Computed values

Crystal & Case & Functional & Remark & Reaction enthalpy ΔH at T = 298 K [eV] \\
\hline
the reaction Mo(PhMe)2(g) + 3 NH3(g) → Mo(s) + 11/2 C2H4(g) + 3 HCN(g) & - & CCSD(T) with measured sublimation enthalpies & - & 5.83 \\
reaction CoCp(CO)2(g) + 2 SiH4(g) → CoSi2(s) + CpH(g) + 2 CO(g) + 7/2 H2(g) & - & ωB97M-V with measured sublimation enthalpies and rev-vdW-DF2's formation energy of the solid & this method missed its lab check & -1.83 \\
reaction Ru(CH2CHCHCH2)(PhEt)(g) + 24 O3(g) → Ru(s) + 12 CO2(g) + 8 H2(g) + 24 O2(g) & PhEt: ethylbenzene & CCSD(T) with measured sublimation enthalpies & - & -86.75 \\
reaction 1/2 [RhCl3]2(g) + 3/4 Si2H6(g) → Rh(s) + 3/2 SiCl2(g) + 9/4 H2(g) & - & ωB97M-V with measured sublimation enthalpies & this method missed its lab check & -2.95 \\
reaction Ni(CH2CHCH2)Cp(g) + 2 SiH3N(CH3)2(g) → NiSi2(s) + 2 CH3NCH2(g) + 4 C2H2(g) + 5 H2(g) & - & ωB97M(2) with measured sublimation enthalpies and rev-vdW-DF2's formation energy of the solid & the same calculation in ωB97M-V missed its lab check & 9.99 \\
the reaction 1/2 [IrCl3]2(g) + 3/4 Si2H6(g) → Ir(s) + 3/2 SiCl2(g) + 9/4 H2(g) & - & ωB97M(2) with measured sublimation enthalpies & the same calculation in ωB97M-V missed its lab check & -2.12 \\
the reaction Ti(CH3)Cl3(g) + 7/2 SiH3N(CH3)2(g) → TiSi2(s) + 7/2 CH3NCH2(g) + 3/2 SiCl2(g) + 13/2 H2(g) + CH4(g) & - & CCSD(T) with measured sublimation enthalpies and rev-vdW-DF2's formation energy of the solid & - & 5.07 \\